DFT results

Li2TcI6 (space group R-3) was studied in r²SCAN+rVV10, where its mean Bader basin volume (Li) equals 4.0 Å³, its mean Bader basin volume (Tc) equals 16.0 Å³ and its mean Bader basin volume (I) equals 44.3 Å³.